Computed values

compound; functional; remark; result; measured
LaSc0.25Ga0.75O3/AgTaO3 heterojunction, (001) orientation, at the in-plane lattice constant of SrHf0.5Ge0.5O3; a dielectric-dependent hybrid + spin-orbit coupling; this method failed a lab check: barrier for electrons; E_c(AgTaO3) - E_c(LaSc0.25Ga0.75O3) -2.50 eV; -
Al0.375In0.625As/In0.6875Ga0.3125As0.1875P0.8125 heterojunction, (001) orientation, at the in-plane lattice constant of InP; HSE06 + spin-orbit coupling; -; "E_c(In0.6875Ga0.3125As0.1875P0.8125) - E_c(Al0.375In0.625As) -0.0681 eV; E_v(Al0.375In0.625As) - E_v(In0.6875Ga0.3125As0.1875P0.8125) 0.103 eV; theoretical band gap of Al0.375In0.625As 1.15 eV; theoretical band gap of In0.6875Ga0.3125As0.1875P0.8125 1.18 eV"; -
Al0.875In0.125As/Ga0.3125In0.6875P heterojunction, (001) orientation, at the in-plane lattice constant of In0.875Al0.125P; HSE06 + spin-orbit coupling; -; "E_c(Ga0.3125In0.6875P) - E_c(Al0.875In0.125As) -0.325 eV; E_v(Al0.875In0.125As) - E_v(Ga0.3125In0.6875P) 0.00521 eV; theoretical band gap of Al0.875In0.125As 1.77 eV; theoretical band gap of Ga0.3125In0.6875P 1.45 eV"; -
In0.5625Al0.3125Ga0.125As/InP0.5625As0.4375 heterojunction, (001) orientation, at the in-plane lattice constant of InP; HSE06 + spin-orbit coupling; -; "E_c(InP0.5625As0.4375) - E_c(In0.5625Al0.3125Ga0.125As) -0.183 eV; E_v(In0.5625Al0.3125Ga0.125As) - E_v(InP0.5625As0.4375) 0.0108 eV; theoretical band gap of In0.5625Al0.3125Ga0.125As 1.07 eV; theoretical band gap of InP0.5625As0.4375 0.896 eV"; -
Zn0.8125Cd0.1875Se0.8125Te0.1875/MgSe heterojunction, (001) orientation, at the in-plane lattice constant of InP; HSE06 + spin-orbit coupling; -; "E_c(MgSe) - E_c(Zn0.8125Cd0.1875Se0.8125Te0.1875) 0.579 eV; E_v(Zn0.8125Cd0.1875Se0.8125Te0.1875) - E_v(MgSe) 1.17 eV; theoretical band gap of Zn0.8125Cd0.1875Se0.8125Te0.1875 1.78 eV; theoretical band gap of MgSe 3.52 eV"; -
Ga0.3125Al0.6875As/Ge heterojunction, (110) orientation, at the in-plane lattice constant of GaAs; HSE06 + spin-orbit coupling; this method failed a lab check: barrier for electrons; E_c(Ge) - E_c(Ga0.3125Al0.6875As) -0.195 eV; -
In0.75Al0.25As0.75P0.25/In0.5625Ga0.4375As on In0.6875Ga0.3125As(001); HSE06 + spin-orbit coupling; -; "E_c(In0.5625Ga0.4375As) - E_c(In0.75Al0.25As0.75P0.25) -0.320 eV; E_v(In0.75Al0.25As0.75P0.25) - E_v(In0.5625Ga0.4375As) -0.253 eV; theoretical band gap of In0.75Al0.25As0.75P0.25 1.07 eV; theoretical band gap of In0.5625Ga0.4375As 0.499 eV"; -
CdS/MgSe on CdS(110); HSE06 + spin-orbit coupling; -; "E_c(MgSe) - E_c(CdS) 1.22 eV; E_v(CdS) - E_v(MgSe) 0.211 eV; theoretical band gap of CdS 2.11 eV; theoretical band gap of MgSe 3.54 eV"; -
Ag0.5K0.5TaO3/LaScO3 heterojunction, (001) orientation, at the in-plane lattice constant of PbSnO3; a dielectric-dependent hybrid + spin-orbit coupling; this method failed a lab check: barrier for electrons; E_c(LaScO3) - E_c(Ag0.5K0.5TaO3) 2.33 eV; -
Hg0.3125Mg0.6875Se0.1875Te0.8125/MgTe heterojunction, (110) orientation, at the in-plane lattice constant of CdTe; HSE06 + spin-orbit coupling; -; "E_c(MgTe) - E_c(Hg0.3125Mg0.6875Se0.1875Te0.8125) 1.10 eV; E_v(Hg0.3125Mg0.6875Se0.1875Te0.8125) - E_v(MgTe) 0.376 eV; theoretical band gap of Hg0.3125Mg0.6875Se0.1875Te0.8125 1.41 eV; theoretical band gap of MgTe 2.89 eV"; -
InP0.0625As0.9375/In0.625Ga0.375As0.375P0.625 heterojunction, (001) orientation, at the in-plane lattice constant of InAs0.5P0.5; HSE06 + spin-orbit coupling; -; "E_c(In0.625Ga0.375As0.375P0.625) - E_c(InP0.0625As0.9375) 0.328 eV; E_v(InP0.0625As0.9375) - E_v(In0.625Ga0.375As0.375P0.625) 0.127 eV; theoretical band gap of InP0.0625As0.9375 0.375 eV; theoretical band gap of In0.625Ga0.375As0.375P0.625 0.830 eV"; -
NaNbO3/Ba0.5Ca0.5Sn0.75Ti0.25O3 heterojunction, (001) orientation, at the in-plane lattice constant of SrTiO3; a dielectric-dependent hybrid + spin-orbit coupling; this method failed a lab check: barrier for electrons; E_c(Ba0.5Ca0.5Sn0.75Ti0.25O3) - E_c(NaNbO3) 1.40 eV; -
AlP/GaP heterojunction, (001) orientation, at the in-plane lattice constant of GaAs0.8125P0.1875; HSE06 + spin-orbit coupling; -; "E_c(GaP) - E_c(AlP) 0.375 eV; E_v(AlP) - E_v(GaP) -0.620 eV; theoretical band gap of AlP 1.96 eV; theoretical band gap of GaP 1.72 eV"; the interface of AlP with GaP (zincblende): valence band offset 0.55 eV (GaP's edge is the higher)
GaP/Ga0.25Al0.75P heterojunction, (001) orientation, at the in-plane lattice constant of GaP; HSE06 + spin-orbit coupling; -; "E_c(Ga0.25Al0.75P) - E_c(GaP) -0.453 eV; E_v(GaP) - E_v(Ga0.25Al0.75P) 0.441 eV; theoretical band gap of GaP 2.22 eV; theoretical band gap of Ga0.25Al0.75P 2.21 eV"; -
Ga0.9375In0.0625Sb/InAs heterojunction, (001) orientation, at the in-plane lattice constant of GaSb; HSE06 + spin-orbit coupling; -; "E_c(InAs) - E_c(Ga0.9375In0.0625Sb) -0.827 eV; E_v(Ga0.9375In0.0625Sb) - E_v(InAs) 0.590 eV; theoretical band gap of Ga0.9375In0.0625Sb 0.499 eV; theoretical band gap of InAs 0.263 eV"; -
Al0.5Ga0.5As/GaAs0.6875P0.3125 on GaAs(110); HSE06 + spin-orbit coupling; -; "E_c(GaAs0.6875P0.3125) - E_c(Al0.5Ga0.5As) -0.255 eV; E_v(Al0.5Ga0.5As) - E_v(GaAs0.6875P0.3125) -0.183 eV; theoretical band gap of Al0.5Ga0.5As 1.94 eV; theoretical band gap of GaAs0.6875P0.3125 1.50 eV"; -
Al0.9375In0.0625As/AlSb0.75As0.25 heterojunction, (001) orientation, at the in-plane lattice constant of InP; HSE06 + spin-orbit coupling; -; "E_c(AlSb0.75As0.25) - E_c(Al0.9375In0.0625As) 0.232 eV; E_v(Al0.9375In0.0625As) - E_v(AlSb0.75As0.25) -0.628 eV; theoretical band gap of Al0.9375In0.0625As 1.66 eV; theoretical band gap of AlSb0.75As0.25 1.26 eV"; -
In0.375Ga0.625As0.5Sb0.5/GaSb on GaSb(001); HSE06 + spin-orbit coupling; -; "E_c(GaSb) - E_c(In0.375Ga0.625As0.5Sb0.5) 0.513 eV; E_v(In0.375Ga0.625As0.5Sb0.5) - E_v(GaSb) -0.177 eV; theoretical band gap of In0.375Ga0.625As0.5Sb0.5 0.253 eV; theoretical band gap of GaSb 0.589 eV"; -
Cd0.8125Zn0.1875Se/Hg0.25Zn0.1875Cd0.5625Se heterojunction, (001) orientation, at the in-plane lattice constant of InP; HSE06 + spin-orbit coupling; -; "E_c(Hg0.25Zn0.1875Cd0.5625Se) - E_c(Cd0.8125Zn0.1875Se) -0.304 eV; E_v(Cd0.8125Zn0.1875Se) - E_v(Hg0.25Zn0.1875Cd0.5625Se) -0.164 eV; theoretical band gap of Cd0.8125Zn0.1875Se 1.46 eV; theoretical band gap of Hg0.25Zn0.1875Cd0.5625Se 0.990 eV"; -
Cd0.625Zn0.375Se/Cd0.3125Mg0.6875S0.4375Se0.5625 heterojunction, (001) orientation, at the in-plane lattice constant of InP; HSE06 + spin-orbit coupling; -; "E_c(Cd0.3125Mg0.6875S0.4375Se0.5625) - E_c(Cd0.625Zn0.375Se) 0.617 eV; E_v(Cd0.625Zn0.375Se) - E_v(Cd0.3125Mg0.6875S0.4375Se0.5625) 0.723 eV; theoretical band gap of Cd0.625Zn0.375Se 1.62 eV; theoretical band gap of Cd0.3125Mg0.6875S0.4375Se0.5625 2.96 eV"; -
MgSe/ZnTe0.4375Se0.5625 heterojunction, (001) orientation, at the in-plane lattice constant of ZnSe0.375Te0.625; HSE06 + spin-orbit coupling; -; "E_c(ZnTe0.4375Se0.5625) - E_c(MgSe) -0.241 eV; E_v(MgSe) - E_v(ZnTe0.4375Se0.5625) -1.43 eV; theoretical band gap of MgSe 3.52 eV; theoretical band gap of ZnTe0.4375Se0.5625 1.85 eV"; -
In0.8125Ga0.1875As/In0.8125Ga0.1875As0.875Sb0.125 on In0.875Al0.125As(001); HSE06 + spin-orbit coupling; -; "E_c(In0.8125Ga0.1875As0.875Sb0.125) - E_c(In0.8125Ga0.1875As) 0.000528 eV; E_v(In0.8125Ga0.1875As) - E_v(In0.8125Ga0.1875As0.875Sb0.125) -0.132 eV; theoretical band gap of In0.8125Ga0.1875As 0.351 eV; theoretical band gap of In0.8125Ga0.1875As0.875Sb0.125 0.219 eV"; -
Zn0.375Cd0.625S0.6875Se0.3125/Zn0.5625Hg0.4375Se heterojunction, (110) orientation, at the in-plane lattice constant of InP; HSE06 + spin-orbit coupling; -; "E_c(Zn0.5625Hg0.4375Se) - E_c(Zn0.375Cd0.625S0.6875Se0.3125) -0.427 eV; E_v(Zn0.375Cd0.625S0.6875Se0.3125) - E_v(Zn0.5625Hg0.4375Se) -0.493 eV; theoretical band gap of Zn0.375Cd0.625S0.6875Se0.3125 1.90 eV; theoretical band gap of Zn0.5625Hg0.4375Se 0.981 eV"; -
AlSb/GaSb heterojunction, (110) orientation, at the in-plane lattice constant of GaSb; HSE06 + spin-orbit coupling; -; "E_c(GaSb) - E_c(AlSb) -0.413 eV; E_v(AlSb) - E_v(GaSb) -0.422 eV; theoretical band gap of AlSb 1.43 eV; theoretical band gap of GaSb 0.598 eV"; the interface of GaSb with AlSb: conduction band offset 0.5 eV (in size, superlattice, photoemission), valence band offset 0.4 eV (GaSb's edge is the higher, 300 K)
Si/Ge0.21875Si0.78125 heterojunction, (001) orientation, at the in-plane lattice constant of Si; HSE06 + spin-orbit coupling; -; "E_c(Ge0.21875Si0.78125) - E_c(Si) 0.0639 eV; E_v(Si) - E_v(Ge0.21875Si0.78125) -0.231 eV; theoretical band gap of Si 1.12 eV; theoretical band gap of Ge0.21875Si0.78125 0.956 eV"; -
Cd0.8125Zn0.1875Se/Cd0.9375Mg0.0625S0.875Se0.125 heterojunction, (001) orientation, at the in-plane lattice constant of InP; HSE06 + spin-orbit coupling; -; "E_c(Cd0.9375Mg0.0625S0.875Se0.125) - E_c(Cd0.8125Zn0.1875Se) 0.0790 eV; E_v(Cd0.8125Zn0.1875Se) - E_v(Cd0.9375Mg0.0625S0.875Se0.125) 0.544 eV; theoretical band gap of Cd0.8125Zn0.1875Se 1.46 eV; theoretical band gap of Cd0.9375Mg0.0625S0.875Se0.125 2.08 eV"; -
GaP0.6875As0.3125/In0.1875Al0.6875Ga0.125P heterojunction, (001) orientation, at the in-plane lattice constant of GaAs; HSE06 + spin-orbit coupling; -; "E_c(In0.1875Al0.6875Ga0.125P) - E_c(GaP0.6875As0.3125) -0.272 eV; E_v(GaP0.6875As0.3125) - E_v(In0.1875Al0.6875Ga0.125P) 0.602 eV; theoretical band gap of GaP0.6875As0.3125 1.66 eV; theoretical band gap of In0.1875Al0.6875Ga0.125P 1.99 eV"; -
In0.3125Ga0.6875P0.1875Sb0.8125/InSb0.5625P0.4375 heterojunction, (001) orientation, at the in-plane lattice constant of GaSb; HSE06 + spin-orbit coupling; -; "E_c(InSb0.5625P0.4375) - E_c(In0.3125Ga0.6875P0.1875Sb0.8125) -0.176 eV; E_v(In0.3125Ga0.6875P0.1875Sb0.8125) - E_v(InSb0.5625P0.4375) 0.119 eV; theoretical band gap of In0.3125Ga0.6875P0.1875Sb0.8125 0.433 eV; theoretical band gap of InSb0.5625P0.4375 0.376 eV"; -
In0.875Ga0.125As/In0.5Al0.5As0.6875Sb0.3125 on GaSb(001); HSE06 + spin-orbit coupling; -; "E_c(In0.5Al0.5As0.6875Sb0.3125) - E_c(In0.875Ga0.125As) 0.732 eV; E_v(In0.875Ga0.125As) - E_v(In0.5Al0.5As0.6875Sb0.3125) -0.0597 eV; theoretical band gap of In0.875Ga0.125As 0.218 eV; theoretical band gap of In0.5Al0.5As0.6875Sb0.3125 0.891 eV"; -
Ga0.375Al0.625N/Ga0.125Al0.875N heterojunction, (0001) orientation, at the in-plane lattice constant of GaN; HSE06 + spin-orbit coupling; -; "E_c(Ga0.125Al0.875N) - E_c(Ga0.375Al0.625N) 0.364 eV; theoretical band gap of Ga0.375Al0.625N 4.31 eV; theoretical band gap of Ga0.125Al0.875N 4.80 eV"; -
In0.0625Ga0.9375As0.6875Sb0.3125/AlSb0.25As0.75 heterojunction, (110) orientation, at the in-plane lattice constant of AlSb0.25As0.75; HSE06 + spin-orbit coupling; -; "E_c(AlSb0.25As0.75) - E_c(In0.0625Ga0.9375As0.6875Sb0.3125) 0.276 eV; E_v(In0.0625Ga0.9375As0.6875Sb0.3125) - E_v(AlSb0.25As0.75) 0.588 eV; theoretical band gap of In0.0625Ga0.9375As0.6875Sb0.3125 0.759 eV; theoretical band gap of AlSb0.25As0.75 1.62 eV"; -
Si0.125Ge0.84375Sn0.03125/Ge heterojunction, (001) orientation, at the in-plane lattice constant of Ge; HSE06 + spin-orbit coupling; -; "E_c(Ge) - E_c(Si0.125Ge0.84375Sn0.03125) -0.0170 eV; E_v(Si0.125Ge0.84375Sn0.03125) - E_v(Ge) -0.0506 eV; theoretical band gap of Si0.125Ge0.84375Sn0.03125 0.783 eV; theoretical band gap of Ge 0.716 eV"; -